TiLa4O4Se4 (C2/m) was studied in DFT-HSE06, where its calculated band gap equals 1.5 eV.